DFT results

Task: estimate the DFT-HSE06 result for LuCuSe2 (R-3m, no. 166).
Answer: theoretical minimum vertical band gap 3.464 eV

Q: What does DFT-HSE06 give for Sn2NiF6 (P-3)?
A: The magnetization M is 0.22 μB per atom.

Task: estimate the DFT-r2SCAN result for ordered CaAuP0.5Sb0.5 (P3m1, no. 156) (under 1 GPa pressure).
Answer: ΔV/V -1.788 %

Q: What does DFT (LDA) give for CsMgP (P4/nmm)?
A: The heat of formation is -0.79 eV per atom.

Q: What does SevenNet-l3i5 (machine-learned potential) give for Hf2Ta3WC6 (P-3m1, no. 164)?
A: The shear modulus (VRH average) is 140.4 GPa, the E_VRH is 365.2 GPa, the C11 is 483.4 GPa, the C12 is 198.6 GPa, the C13 is 230.8 GPa and the C33 is 461.5 GPa.

Task: estimate the DFT-r2SCAN result for TiGe (Cmcm, no. 63).
Answer: density of states within about 0.4 eV of the Fermi energy 0.518 states/eV per atom

Q: What does r²SCAN+D3(BJ)-ATM give for Li5PS (P4/mmm) (+0.8% uniaxial strain along [001])?
A: The static relative permittivity is 13.7.

Q: What does rVV10 give for ordered YInSe0.5S2.5 (Cm, no. 8)?
A: The m_e* is 0.19 m₀.